Formula  Symmetry  System  Method  Remark  Result
HfO2/Ge(001) stack  -  Ge atom (bonded to 3 Ge at 2.50 to 2.54 Å; 0.0 Å from the defect's centre; 0.2 Å into the Ge from the interface) at a Ge dangling bond (backed by three Ge) (charge -1; 0.2 Å into the Ge from the interface) in a stack  HSE06 ΔSCF  atoms' shifts narrowly missed their lab check; one small model of the interface; includes a wider rearrangement of the stack  Ge 2p core-level binding-energy shift ΔEB from the average peak position inside the pristine germanium -1.18 eV
GeO2/Ge(001) stack  -  Ge atom (bonded to 1 H at 1.66 Å and 4 Ge at 2.43 to 2.78 Å; bonded to the added H; 6.8 Å into the Ge from the interface) at interstitial H (charge -1; 7.8 Å into the Ge from the interface) in a stack  r2SCAN ΔSCF on HSE06 geometries  atoms' shifts narrowly missed their lab check; one small model of the interface  Ge 2p core-level shift (CLS) referenced to the same atom in the defect-free cell -0.49 eV
Si0.75Ge0.25(001)/SiO2 heterostructure with the Si0.75Ge0.25 epitaxially strained to Si  -  Ge atom (bonded to 3 Si at 2.36 to 2.37 Å and 1 Ge at 2.43 Å; 4.5 Å from the defect's centre; 7.7 Å into the Si0.75Ge0.25 from the other interface) at interstitial H (charge -1; 8.9 Å into the Si0.75Ge0.25 from the interface) in a stack  HSE06 ΔSCF  atoms' shifts narrowly missed their lab check; one small model of the interface; the alloy is an ordered stand-in  Ge 2p core-level shift relative to the mean binding energy inside defect-free Si0.75Ge0.25 -0.31 eV
HfO2/SiO2 on s-Si0.75Ge0.25(001) (pseudomorphic to Si)  -  Ge atom (bonded to 3 Si at 2.41 to 2.44 Å; 2.0 Å from the defect's centre; 7.5 Å into the Si0.75Ge0.25 from the Si0.75Ge0.25/SiO2 interface at the channel's lower face) at a Si vacancy (charge -2; 7.3 Å into the Si0.75Ge0.25 from the Si0.75Ge0.25/SiO2 interface at the channel's upper face) in a stack  r2SCAN ΔSCF on HSE06 geometries  atoms' shifts narrowly missed their lab check; one small model of the interface; the alloy is an ordered stand-in; an unsure alignment; not converged with the cell's size  Ge 2p core-level shift (CLS) referenced to the same atom in the defect-free cell -1.30 eV
rutile germania  P4_2/mnm  Co(Ge), charge -1, atom: Ge with 6 O at 1.85 to 1.92 Å, 2.8 Å from the defect  PBEsol ΔSCF on r2SCAN geometries  such values missed their lab check  Ge 2p BE shift vs. pristine crystal -0.55 eV